| compound | method | remark | result |
|---|---|---|---|
| NbTa/amorphous Al2O3 stack | r2SCAN | a learned potential made the glass; this method failed a lab check: effective work function on HfO₂ | eWF 3.766 eV |
| GaAs0.4375P0.5625/In0.0625Ga0.9375As on GaAs(001) | HSE06 with spin–orbit coupling | - | barrier height for electrons going from the first layer to the second layer -0.329 eV; barrier height for holes going from the first layer to the second layer -0.190 eV; calculated band gap Eg of the first layer 1.711 eV; calculated band gap Eg of the second layer 1.191 eV |
| Au(001)/SrHfO3(001) (orthorhombic perovskite type) | r2SCAN+rVV10 with HSE06 band edges | - | barrier height ΦBn 2.79 eV |
| Au(001) on AlF3(10−10) (rhombohedral trifluoride structure) | r2SCAN+rVV10 | this method failed a lab check: a work of adhesion's change between two substrates | interfacial work of separation 0.20 J m⁻²; work of adhesion Wad (at most 2γ_metal) 0.20 J m⁻²; wetting angle θ 149 ° |
| film of YNi2(110) (Fd-3m) on AlAs(110) (F-43m) | r2SCAN+rVV10 with HSE06 band edges | this method failed a lab check: a barrier's change between two metals on one substrate | barrier height ΦBn 1.07 eV; barrier height ΦBp 0.91 eV |
| film of Ti(10-10) (P6_3/mmc) on AcOCl(001) (P4/nmm) | r2SCAN+rVV10 | this method failed a lab check: work of separation | interfacial work of separation 1.00 J m⁻² |
| film of Hf2Ge(101) (I4/mcm) on CaHCl(001) (P4/nmm) | r2SCAN+rVV10 with HSE06 band edges | this method failed a lab check: a barrier's change between two metals on one substrate | barrier height ΦBn 0.82 eV; barrier height ΦBp 4.11 eV |
| GaN with an amorphous Hf0.5Mg0.5O1.29N0.14 overlayer | r2SCAN with hybrid band edges | a learned potential made the glass | hole barrier height 0.647 eV |